Calculated properties

Compound & System & Functional & Remark & Result \\
\hline
reaction Ru(C2H5)Cp(CO)2* → Ru(C2H4)Cp(CO)2* + H* on Ru(0001) precovered with 1.3 (Cp) per nm² & 1.59 nm² cell & harmonic transition-state theory on r²SCAN+rVV10//rev-vdW-DF2 & the same calculation in rev-vdW-DF2 missed its lab check on clean surfaces' barriers; may be too fast, as any rise to the separated fragments isn't counted & log10 k_f(200 °C) in s⁻¹ 6.0; log10 k_f(300 °C) in s⁻¹ 7.1; log10 k_f(400 °C) in s⁻¹ 7.9; base-10 logarithm of the reaction probability per incident gas molecule at 300 °C, if not blocked by the layer 0.0 \\
CCCCC* dissociation into CCCC* and C* on the Al-terminated Al3Ta(110) surface & - & harmonic transition-state theory on rev-vdW-DF2 & this method missed its lab check on barriers & log10 k_f(200 °C) in s⁻¹ -0.7; log10 k_f(300 °C) in s⁻¹ 1.6; log10 k_f(400 °C) in s⁻¹ 3.2; common logarithm of the rate constant of the back reaction in s⁻¹ per site, at 300 °C and unit coverages 8.6 \\
Al(CH3CH(CH2)CH3)F2* → Al(CH3CH(CH2)CH3)F* + F* on the Al-terminated RuAl(100) surface & - & harmonic transition-state theory on RPBE//rev-vdW-DF2 & - & log10 k_f(200 °C) in s⁻¹ 3.0; log10 k_f(300 °C) in s⁻¹ 4.8; log10 k_f(400 °C) in s⁻¹ 6.0; common logarithm of the rate constant of the back reaction in s⁻¹ per site, at 300 °C and unit coverages 9.7; log10 of the reactive sticking probability at 300 °C -0.3 \\
elementary step CCHO* + O* → CCO* + OH* on Ir(211) & - & harmonic transition-state theory on optB88-vdW//rev-vdW-DF2 & the same calculation in rev-vdW-DF2 missed its lab check on barriers & log10 of the forward rate constant in s⁻¹ at 200 °C, per site at unit coverages -1.8; log10 of the forward rate constant in s⁻¹ at 300 °C, per site at unit coverages 0.9; log10 of the forward rate constant in s⁻¹ at 400 °C, per site at unit coverages 2.8; common logarithm of the rate constant of the back reaction in s⁻¹ per site, at 300 °C and unit coverages 1.0 \\
the reaction Ti(CH3)(NH)Cl3* + H* → Ti(NH)Cl3* + CH4* on N/Ti-terminated TiN(100) & - & harmonic transition-state theory on r²SCAN+rVV10//rev-vdW-DF2 & the same calculation in rev-vdW-DF2 missed its lab check on barriers & log10 of the forward rate constant in s⁻¹ at 200 °C, per site at unit coverages -0.9; log10 of the forward rate constant in s⁻¹ at 300 °C, per site at unit coverages 1.3; log10 of the forward rate constant in s⁻¹ at 400 °C, per site at unit coverages 2.9; common logarithm of the rate constant of the back reaction in s⁻¹ per site, at 300 °C and unit coverages -10.3 \\
the reaction SiBr3N(CH3)2* → N(CH3)2* + SiBr3* on Si-terminated C49-TiSi2(021) (axes a < c < b) & - & harmonic transition-state theory on optB88-vdW//rev-vdW-DF2 & the same calculation in rev-vdW-DF2 missed its lab check on barriers; only an estimate, as no saddle converged & log10 k_f(200 °C) in s⁻¹ -1.4; log10 k_f(300 °C) in s⁻¹ 1.1; log10 k_f(400 °C) in s⁻¹ 2.8; common logarithm of the rate constant of the back reaction in s⁻¹ per site, at 300 °C and unit coverages -5.7; log10 of the reactive sticking probability at 300 °C -10.1 \\
the reaction Rh(CH2CHCH2)(CH2CHCH)* → Rh(CH2CHCH2)* + CH2CHCH* on Al/Rh-terminated RhAl(110) & - & harmonic transition-state theory on RPBE//rev-vdW-DF2 & no saddle, as the path falls straight to the products & log10 k_f(200 °C) in s⁻¹ 2.9; log10 k_f(300 °C) in s⁻¹ 4.7; log10 k_f(400 °C) in s⁻¹ 6.0; common logarithm of the rate constant of the back reaction in s⁻¹ per site, at 300 °C and unit coverages 11.9 \\
reaction Al(N(CH3)2)(Cp)* → Al(Cp)* + N(CH3)2* on Al-terminated θ-CuAl2(001) & - & harmonic transition-state theory on rev-vdW-DF2 & this method missed its lab check on barriers & log10 k_f(200 °C) in s⁻¹ 4.3; log10 k_f(300 °C) in s⁻¹ 5.9; log10 k_f(400 °C) in s⁻¹ 7.0; common logarithm of the rate constant of the back reaction in s⁻¹ per site, at 300 °C and unit coverages 9.4 \\